Calculated properties

When the reaction Mo(CO)6 → Mo(CO)5* + CO* at a full inhibitor layer of methanethiol (bound by MeSH → CH3S* + ½ H2; 7.8 per nm²) on bare Mo(110) (1.54 nm² cell, gas at 10 Pa) is calculated with transition-state theory on rev-vdW-DF2//r2SCAN+rVV10 (remark: not checked against measurements; a by-product's leaving isn't counted; from a constrained structure, not a true saddle; the product can fall back, so it assumes a further step that takes 1 s; with estimated vibrations), the log10 of the site-normalized net reaction rate in s⁻¹ at 150 °C, with competing channels neglected is -21.9, the log10 of the site-normalized net reaction rate in s⁻¹ at 250 °C, with competing channels neglected is -20.7 and the log10 of the site-normalized net reaction rate in s⁻¹ at 350 °C, with competing channels neglected is -19.8.

We ran transition-state theory on HSE06-D3(BJ)//r2SCAN+rVV10 on the reaction Ru(EtCp)2 → C14H17Ru* + H* (by C-H scission, and then H2O leaves to the gas; Ru(EtCp)2 = bis(ethylcyclopentadienyl)ruthenium) at a full inhibitor layer of bis(dimethylamino)dimethylsilane (bound by SiMe2(NMe2)2 + H* → SiC4H12N* + C2H7N; 1.4 per nm²), less one molecule per cell, on Cu2O(100) with 5.6 bridging OH/nm² (model of native copper oxide) (1.43 nm² periodic slab, gas held at 10 Pa) (remark: not checked against measurements; with estimated vibrations) and found that its log10 of the site-normalized net reaction rate in s⁻¹ at 150 °C, with competing channels neglected is -6.0, its log10 of the site-normalized net reaction rate in s⁻¹ at 250 °C, with competing channels neglected is -3.7 and its log10 of the site-normalized net reaction rate in s⁻¹ at 350 °C, with competing channels neglected is -3.2.

When the reaction Ru(tmm)(CO)3 → C7H5O3Ru* + H* (by C-H scission; Ru(tmm)(CO)3 = tricarbonyl(trimethylenemethane)ruthenium) at a full inhibitor layer of (dimethylamino)trimethylsilane (bound by SiMe3(NMe2) → SiC5H14N* + ½ H2; 1.9 per nm²) on bare Ru(0001) (1.57 nm² cell, gas at 10 Pa) is calculated with transition-state theory on optB88-vdW//r2SCAN+rVV10 (remark: not checked against measurements; from a constrained structure, not a true saddle; the inhibitors move aside, over an unknown barrier; the rate leaves out the wait in a deeper state, so may be far too fast; the top may be a constrained point on the way into the layer; with estimated vibrations), the log10 of the site-normalized net reaction rate in s⁻¹ at 150 °C, with competing channels neglected is -11.6, the log10 of the site-normalized net reaction rate in s⁻¹ at 250 °C, with competing channels neglected is -9.7 and the log10 of the site-normalized net reaction rate in s⁻¹ at 350 °C, with competing channels neglected is -8.4.

When the reaction [CH3O3S]* + Mo(CO)6 → [CH3O3S]Mo(CO)5* + CO at a full inhibitor layer of methanesulfonic acid (bound by MeSO3H + OH* → CH3SO3* + H2O; 3.6 per nm²), less one molecule per cell, on a-Al2O3 with a surface OH coverage of 7.2 per nm² (1.11 nm² periodic slab, gas held at 10 Pa) is calculated with transition-state theory on HSE06-D3(BJ)//r2SCAN+rVV10 (remark: not checked against measurements; one patch of a glass that a learned potential made; the slab has a lower form; with estimated vibrations), the log10 of the site-normalized net reaction rate in s⁻¹ at 150 °C, with competing channels neglected is -8.6, the log10 of the site-normalized net reaction rate in s⁻¹ at 250 °C, with competing channels neglected is -6.9 and the log10 of the site-normalized net reaction rate in s⁻¹ at 350 °C, with competing channels neglected is -5.7.

When the reaction C6H6N* + H2O → aniline + OH* at a full inhibitor layer of aniline (bound by aniline + OH* → C6H6N* + H2O; 2.7 per nm²) on a-TiO2 with a surface OH coverage of 4.1 per nm² (1.46 nm² periodic slab, gas held at 10 Pa) is calculated with transition-state theory on rev-vdW-DF2//r2SCAN+rVV10 (remark: r2SCAN+rVV10 missed its lab check on layers' densities and losses; a lower path may exist; one patch of a glass that a learned potential made), the log10 of the site-normalized net reaction rate in s⁻¹ at 150 °C, with competing channels neglected is 2.1, the log10 of the site-normalized net reaction rate in s⁻¹ at 250 °C, with competing channels neglected is 1.8, the log10 of the site-normalized net reaction rate in s⁻¹ at 350 °C, with competing channels neglected is 1.7 and the log10 of the site-normalized net reaction rate in s⁻¹ at 450 °C, with competing channels neglected is 1.6.

We ran transition-state theory on r2SCAN+rVV10 on the reaction O-H* + SiH2(NEt2)2 → O-SiH2(NEt2)* + HNEt2 (SiH2(NEt2)2 = bis(diethylamino)silane) on amorphous SiO2 with 4.1 OH per nm² (1.45 nm² cell, gas at 10 Pa) (remark: this method missed its lab check on sticking probabilities; one patch of a glass that a learned potential made; the reference surface relaxed to a lower form; the slab has a lower form) and found that its log10 of the site-normalized net reaction rate in s⁻¹ at 150 °C, with competing channels neglected is 4.0, its log10 of the site-normalized net reaction rate in s⁻¹ at 250 °C, with competing channels neglected is 2.7, its log10 of the site-normalized net reaction rate in s⁻¹ at 350 °C, with competing channels neglected is 1.6 and its log10 of the site-normalized net reaction rate in s⁻¹ at 450 °C, with competing channels neglected is 0.9.

When the reaction [C2F3O2]* + Mo(CO)6 → [C2F3O2]Mo(CO)5* + CO at a full inhibitor layer of CF3COOH (bound by CF3COOH + NH2* → C2O2F3* + NH3; 3.4 per nm²), less one molecule per cell, on a-Si3N4 with an areal density of 4.3 per nm² for NH2 and 4.3 per nm² for NH (1.16 nm² periodic slab, gas held at 10 Pa) is calculated with transition-state theory on ωB97M-V//r2SCAN+rVV10 (remark: not checked against measurements; its edge-sharing tetrahedra may be unusually reactive; one patch of a glass that a learned potential made; the slab has a lower form; with estimated vibrations), the log10 of the site-normalized net reaction rate in s⁻¹ at 150 °C, with competing channels neglected is -9.0, the log10 of the site-normalized net reaction rate in s⁻¹ at 250 °C, with competing channels neglected is -7.2 and the log10 of the site-normalized net reaction rate in s⁻¹ at 350 °C, with competing channels neglected is -6.0.

When the reaction O-H* + Hf(MeCp)2Me2 → O-Hf(MeCp)Me2* + MeCpH (Hf(MeCp)2Me2 = dimethylbis(methylcyclopentadienyl)hafnium) at a full inhibitor layer of acetic acid (bound by AcOH + OH* → C2H3O2* + H2O; 6.7 per nm²), less one molecule per cell, on a-HfO2 with a surface OH coverage of 6.7 per nm² (1.19 nm² periodic slab, gas held at 10 Pa) is calculated with transition-state theory on optB88-vdW//r2SCAN+rVV10 (remark: not checked against measurements; a higher saddle may lie on the way; a surface atom is drawn up, over an unknown barrier; from a constrained structure, not a true saddle; one patch of a glass that a learned potential made; the true top may be higher; with estimated vibrations), the log10 of the site-normalized net reaction rate in s⁻¹ at 150 °C, with competing channels neglected is -18.1, the log10 of the site-normalized net reaction rate in s⁻¹ at 250 °C, with competing channels neglected is -15.2 and the log10 of the site-normalized net reaction rate in s⁻¹ at 350 °C, with competing channels neglected is -13.2.

When the reaction Mo(NtBu)2(NMe2)2 → Mo(NtBu)2(NMe2)* + NMe2* (Mo(NtBu)2(NMe2)2 = bis(tert-butylimido)bis(dimethylamido)molybdenum) at a full inhibitor layer of 3-hexyne (bound by hexyne → C6H9* + ½ H2; 3.4 per nm²) on pristine W(110) (1.48 nm² periodic slab, gas held at 10 Pa) is calculated with transition-state theory on rev-vdW-DF2//r2SCAN+rVV10 (remark: not checked against measurements; a higher saddle may lie on the way; a product has no bond to the surface, and might desorb; its electronic state is in doubt; the product can fall back, so it assumes a further step that takes 1 s; with estimated vibrations), the log10 of the site-normalized net reaction rate in s⁻¹ at 150 °C, with competing channels neglected is -49.6, the log10 of the site-normalized net reaction rate in s⁻¹ at 250 °C, with competing channels neglected is -43.9 and the log10 of the site-normalized net reaction rate in s⁻¹ at 350 °C, with competing channels neglected is -40.0.

When the reaction Ru(EtCp)2 → C14H17Ru* + H* (by C-H scission; Ru(EtCp)2 = bis(ethylcyclopentadienyl)ruthenium) at a full inhibitor layer of HCOOH (bound by HCOOH → CHO2* + ½ H2; 6.7 per nm²) on pristine Cu(111) (1.48 nm² periodic slab, gas held at 10 Pa) is calculated with transition-state theory on r2SCAN+rVV10 (remark: not checked against measurements; an unconfirmed saddle; assumes that the H is carried off; the inhibitors move aside, over an unknown barrier; with estimated vibrations), the log10 of the site-normalized net reaction rate in s⁻¹ at 150 °C, with competing channels neglected is -18.7, the log10 of the site-normalized net reaction rate in s⁻¹ at 250 °C, with competing channels neglected is -15.2 and the log10 of the site-normalized net reaction rate in s⁻¹ at 350 °C, with competing channels neglected is -12.9.

We ran transition-state theory on r2SCAN+rVV10 on the reaction MoCl5 → MoCl4* + Cl* at a full inhibitor layer of acetic acid (bound by AcOH → C2H3O2* + ½ H2; 5.6 per nm²) on bare TiN(100) (1.78 nm² cell, gas at 10 Pa) (remark: not checked against measurements; a product has no bond to the surface, and might desorb; each molecule is taken to wait as the bound ion; from a constrained structure, not a true saddle; its electronic state is in doubt; the adsorbed precursor is ionized, so this holds only at about one per cell; the product can fall back, so it assumes a further step that takes 1 s; with estimated vibrations) and found that its log10 of the site-normalized net reaction rate in s⁻¹ at 250 °C, with competing channels neglected is -21.0, its log10 of the site-normalized net reaction rate in s⁻¹ at 400 °C, with competing channels neglected is -16.8 and its log10 of the site-normalized net reaction rate in s⁻¹ at 550 °C, with competing channels neglected is -15.2.

We ran transition-state theory on r2SCAN+rVV10 on the reaction Si-H* + HfCl4 → Si-Cl* + HfHCl3 at a full inhibitor layer of butylphosphonic acid (bound by BuPO3H2 + H* → PC4H10O3* + H2; 5.1 per nm²), less one molecule per cell, on Si(100) (2×1) reconstructed surface with every dimer atom capped by one H (1.18 nm² periodic slab, gas held at 10 Pa) (remark: not checked against measurements; with estimated vibrations) and found that its log10 of the site-normalized net reaction rate in s⁻¹ at 150 °C, with competing channels neglected is -9.9, its log10 of the site-normalized net reaction rate in s⁻¹ at 250 °C, with competing channels neglected is -7.8 and its log10 of the site-normalized net reaction rate in s⁻¹ at 350 °C, with competing channels neglected is -6.5.

When the reaction O-[C3H9Si]* + HfCl4 → O-HfCl3* + [C3H9Si]Cl at a full inhibitor layer of (dimethylamino)trimethylsilane (bound by SiMe3(NMe2) + H* → SiC3H9* + C2H7N; 3.4 per nm²), less one molecule per cell, on a-InGaZnO4 with a surface OH coverage of 6.9 per nm² (1.16 nm² periodic slab, gas held at 10 Pa) is calculated with transition-state theory on HSE06-D3(BJ)//r2SCAN+rVV10 (remark: not checked against measurements; includes a rearrangement of the surface; one patch of a glass that a learned potential made; the slab has a lower form; with estimated vibrations), the log10 of the site-normalized net reaction rate in s⁻¹ at 150 °C, with competing channels neglected is -7.9, the log10 of the site-normalized net reaction rate in s⁻¹ at 250 °C, with competing channels neglected is -6.5 and the log10 of the site-normalized net reaction rate in s⁻¹ at 350 °C, with competing channels neglected is -5.6.

We ran transition-state theory on rev-vdW-DF2//r2SCAN+rVV10 on the reaction [C6H6N]H* + Hf(NMe2)4 → [C6H6N]Hf(NMe2)3* + HNMe2 (Hf(NMe2)4 = tetrakis(dimethylamido)hafnium) at a full inhibitor layer of aniline (bound by aniline → aniline*; 1.8 per nm²) on pristine Pt(111) (1.67 nm² periodic slab, gas held at 10 Pa) (remark: not checked against measurements; with estimated vibrations) and found that its log10 of the site-normalized net reaction rate in s⁻¹ at 150 °C, with competing channels neglected is -1.3, its log10 of the site-normalized net reaction rate in s⁻¹ at 250 °C, with competing channels neglected is -2.2 and its log10 of the site-normalized net reaction rate in s⁻¹ at 350 °C, with competing channels neglected is -2.8.